Calculated properties

Crystal & Space group & Case & Method & Remark & Result \\
\hline
tetragonal AlFe2(1 1 0) & No. 141 & 7.6 Å thin film & HISS & - & DOS near EF (about ±0.2 eV) 0.278 states/eV per atom; spin polarisation of the electronic states near the Fermi level -10.68 %; max. atomic spin moment ms 3.180 μ_B \\
Nb2FeS6 & - & sheet & DFT-PBEsol & - & DOS near EF (about ±0.4 eV) 0.414 states/eV per atom; spin polarisation of the electronic states near the Fermi level -55.13 %; max. atomic spin moment ms 2.117 μ_B \\
trigonal WTaS2Se2 & No. 156 & antimony substitutional on tungsten, 1 out of 4 & TPSS & doubtful: it includes the strain energy of another functional's geometry & substitutional energy 3.87 eV \\
tetragonal Pd2Ru2SbAs & No. 115 & - & optB88-vdW & - & DOS near EF (about ±0.4 eV) 0.634 states/eV per atom \\